Calculated properties

crystal, symmetry, case, theory, remark, result
MgZn3Se4, P-43m, "C on Mg's site, an ordered alloy", HSE06, -, distance between C and its nearest neighbor Se in the -2 charge state 1.79 Å; off-center displacement of C (charge state -2) 2.97 Å
zinc blende GaN co-doped with 4.17% Mg and 4.17% Ge on the cation sites, -, "stress-free, one quasi-random Ga44Mg2Ge2N48 cell", r²SCAN, not checked against measurements, energy relative to the wurtzite phase 22.4 meV per formula unit
InGaZnO4 (indium gallium zinc oxide), P2/m, "Mg-vacancy pair (Mg_Zn–V_In), with its cations ordered, on the In site with 6 O neighbours at a mean 2.19 Å, net spin 1 μB at charge 0 and 2 μB at charge -1, in a metastable form at charge 0", HSE06, "the same atoms are lower as another defect; may be a broken-symmetry spin state; the pair isn't bound at some charges; depends on the cell's size; from an extrapolated curve; such barriers missed their lab check, and real ones can be far lower", "classical activation energy for electron capture at charge 0, from the CC diagram 1.19 eV; Marcus-theory energy barrier to electron capture, initial charge 0 2.04 eV; height of the crossing point above the initial-state minimum in the configuration coordinate diagram, hole capture at q = -1 0.03 eV; Marcus hole-capture barrier, q = -1 0.05 eV"
a-InGaO (In:Ga = 1:5), -, "Ga atom (bonded to 5 O; 2.52 Å from the defect) at interstitial H (charge +1; as a hydroxyl; nearest metals Ga at 2.3 Å, Ga at 2.5 Å, In at 2.5 Å, Ga at 2.6 Å and Ga at 3.0 Å)", LAK on r2SCAN geometries, "such values missed their lab check; a learned potential made the glass; the sign means little, as η is near 1", ⁷¹Ga QCC (C_Q) 15.2 MHz
perovskite BaTiO3 with 1 In_Ti and 1 Ta_Ti substitutions in 8 formula units, -, "lowest arrangement found, stress-free, space group Cm, pseudocubic axes a ≤ b ≤ c, single domain at 0 K and fixed strain", r2SCAN+rVV10 with PBEsol's Born charges and ε∞, "this method missed its lab check; the cell is polar, so this may be a frozen ferroelectric's response", lowest principal value of the static dielectric constant κ 24.8; intermediate principal static relative permittivity 57.6; largest principal static dielectric constant 66.3
In2O3 (amorphous), -, "O atom (bonded to 4 In; 3.16 Å from the defect) at an O vacancy holding one H (charge +1; as H on metal; the missing O was bonded to 4 In; nearest metals In at 1.9 Å, In at 2.2 Å, In at 2.2 Å, In at 2.7 Å and In at 3.4 Å)", LAK on r2SCAN geometries, such values missed their lab check; a learned potential made the glass, ¹⁷O QCC (C_Q) 2.36 MHz
gaseous MoO2Cl2(thf), -, name: dichlorodioxo(tetrahydrofuran)molybdenum, binary-encounter-Bethe (BEB) theory on Hartree-Fock orbitals with an ωB97M-V threshold, not checked against measurements, "σ_ion (total, electron impact, 100 eV) 22.1 Å²; σ_ion (total, electron impact, 200 eV) 18.3 Å²; σ_ion (total, electron impact, 500 eV) 11.0 Å²; σ_ion (total, electron impact, 1000 eV) 6.77 Å²"
Si3H8 adsorbate on Si-terminated Mo3Si(110) bearing 5.9 I atoms nm⁻², -, 1.35 nm² cell, rev-vdW-DF2, it may split as it lands, q_ads (Bader) -0.02 e; adsorption-induced work function shift Δφ 0.00 eV; upper end of the adsorbate's harmonic vibrational spectrum 2158 cm⁻¹
unfunctionalized AlN(10-10), -, "ordered monolayer of the thiol C11H22S (R-SH → RS* + H*, R = undec-10-enyl, H* on a surface anion), 4.32 molecules per nm², 2 per cell", r2SCAN+rVV10 on rev-vdW-DF2 geometries, not checked against measurements, reaction energy per molecule relative to the uncoated surface and gas-phase molecules (negative = favorable) -3.95 eV
oxygen-vacancy–sulfur complex near the interface of a-Al2O3-capped β-Ga2O3(-201), -, 1.1 Å into the amorphous Al2O3 from interface 1, r²SCAN, one site in one model; a lower structure may be missing; includes a wider rearrangement of the stack; not checked against measurements, "S binding energy at fixed charge state q = +2 (free-atom reference, positive = bound) 2.27 eV"
"heavily germanium-doped BP (F-43m, 2.7×10²¹ dopant atoms/cm³ on 6.25% of the phosphorus sites)", -, "periodic array of neutral dopants, at the undoped r2SCAN lattice, no spin-orbit coupling", LAK on r2SCAN geometries, not checked against measurements; the Fermi level is uncertain, penetration of the Fermi level into the valence band 0.483 eV; conduction band edge energy measured from the Fermi level 2.071 eV
reaction AlH(N(CH3)3)* → Al(N(CH3)3)* + H* on Al/Cu-terminated η2-CuAl(001) (axes b < c < a), -, -, harmonic transition-state theory on optB88-vdW//rev-vdW-DF2, the same calculation in rev-vdW-DF2 missed its lab check on barriers, log10 of the forward rate constant in s⁻¹ at 200 °C 6.5; log10 of the forward rate constant in s⁻¹ at 300 °C 7.7; log10 of the forward rate constant in s⁻¹ at 400 °C 8.6; log10 of the reverse reaction rate per site in s⁻¹ at unit coverages and 300 °C 8.3
Zr segregated to the coincidence interface between Mo(110) and TiN(001), -, "one solute atom per 0.84 nm², matched at 12:10 surface cells, rotated by 26.2°, TiN strained by -1.9% and -4.1%", PBEsol, "the same calculation in r2SCAN missed its lab check; an idealized interface, with no sites tried inside the TiN; the fracture surfaces are metastable", "Rice-Wang change in work of separation per solute atom, solute on the Mo fracture surface (negative if embrittling) -0.39 eV"
an extra Zn atom in amorphous Si2N2O, -, "charge 0, mean over cells' lowest sites", r²SCAN, this method missed its lab check; a learned potential made the glass; the guest binds to a flaw of the glass in some cells, nearest-neighbour distance from Zn 2.14 Å
"amorphous multicomponent oxide with In, Ga and Zn cations in a mole ratio of 2:1:2", -, "O atom (bonded to 1 In and 2 Ga; 3.69 Å from the defect) at interstitial H (charge +1; as a hydroxyl; nearest metals In at 2.6 Å, In at 2.7 Å, Ga at 2.7 Å, In at 2.8 Å and In at 3.0 Å)", HSE06 on r2SCAN geometries, such values missed their lab check; a learned potential made the glass, ¹⁷O QCC (C_Q) 5.58 MHz
Mo, Im-3m, "V substituting for Mo at a ⟨100⟩ edge dislocation, Burgers vector ⟨100⟩, line along ⟨011⟩, glide plane (011), one defect per 8.9 Å of line", r2SCAN on PBEsol geometries, this method missed its lab check in other metals, binding energy to the dislocation (positive = attractive) 0.45 eV